Calculated properties

With BLYP, we obtain for Rb2PdH4 (No. 136) an elastic modulus C44 of 3.52 GPa, a ν (Hill average) of 0.305, an isotropic aggregate VP of 2.457 km s⁻¹, a transverse sound velocity vt of the polycrystalline aggregate of 1.300 km s⁻¹ and a θD from the mean sound velocity of 152.2 K.

With r2SCAN meta-GGA, we obtain for a neutral F interstitial in Pb8S3Se3Te2 (Pm) (32-atom cell, from the pure elements) (remark: doubtful: the cells may differ in a second way, such as a distortion that only some of them made, so their differences needn't come from the stated change) a defect formation energy of -2.13 eV.

With HSE06 hybrid DFT, we obtain for NbWPtAl3 (No. 160) an incompressibility of 199 GPa.

Calculations on a H substitutional on O (next to 2 As and 1 Ru) in RuAsO4 (No. 109) (1 out of 16) with r2SCAN meta-GGA yield an energy of substitution of 2.81 eV.

With DFT (PBEsol), we obtain for the (101) face of EuFe2P2 (No. 139) (film thickness 3.5 Å) a mean nearest-neighbour (NN) spacing of 2.323 Å, a geometric slab thickness excluding atomic radii of 2.624 Å and a shortest interatomic distance of 2.176 Å.

Calculations on the (11-20) face of PbVAsO6 (No. 149) (film thickness 10.0 Å) with HSE06 hybrid DFT yield a VBM depth below vacuum of 7.70 eV.

Calculations on InGaAlTe3 (No. 8) with HSE06+D3 yield an average distance between Ga and its 4 nearest neighbours of 2.665 Å and an average distance between In and its 4 nearest neighbours of 2.786 Å.

With AM05, we obtain for a neutral Si-on-Zn antisite in LaZnAl2Si (No. 107) (pure-element reservoirs, 25-atom supercell) (remark: doubtful: it includes the strain energy of another functional's geometry) a defect formation energy of 0.06 eV.

With r2SCAN meta-GGA, we obtain for Zn2MgCdS3Se (No. 6) a computed Eg of 2.24 eV.

Calculations on the (10-10) face of Mg5Zn (No. 155) (film thickness 9.2 Å) with HSE06 hybrid DFT yield an electron work function of 3.68 eV.

Calculations on a neutral Ta-on-W antisite (next to 1 Mo and 7 Ta) in Ta5W6Mo (No. 71) (calculated in a cell of 24 atoms) with r2SCAN+rVV10 yield a near-Fermi-level density of states (DOS, window half-width ≈ 0.4 eV) of 0.629 states/eV per atom.

With PET-MAD-S 1.6+D3(BJ) (machine-learned potential), we obtain for KNaMg2Bi2 (No. 99) a Voigt–Reuss–Hill shear modulus of 14.33 GPa, an E_VRH of 36.14 GPa, an elastic modulus C11 of 58.58 GPa, an elastic modulus C12 of 5.09 GPa, an elastic modulus C13 of 15.28 GPa and an elastic modulus C33 of 39.16 GPa.

Calculations on Li2CdSiTe3Se (Cm) with DFT (PBEsol) yield a ΔEf of -0.56 eV atom⁻¹.

Calculations on a neutral Se vacancy defect (3-fold site) in BaCu4Se3 (No. 63) (calculated in a cell of 32 atoms) with HSE06 hybrid DFT yield a computed largest eigenvalue gap in the neighborhood of the Fermi level of 1.105 eV and a computed energy gap between occupied and unoccupied states of 1.105 eV.

Calculations on a neutral Cu vacancy defect in Sc3Cu2Ga9 (No. 71) (calculated in a cell of 42 atoms) with r2SCAN meta-GGA yield an average outward displacement of the defect's nearest neighbors of -0.066 Å and a maximum atomic displacement in the host lattice of 0.280 Å.

Calculations on the (100) surface of Cs2MoOBr5 (I4mm) (3.7 Å film) with HSE06 hybrid DFT yield a mean nearest-neighbour (NN) spacing of 2.612 Å, a geometric slab thickness excluding atomic radii of 3.639 Å and a shortest interatomic distance of 1.654 Å.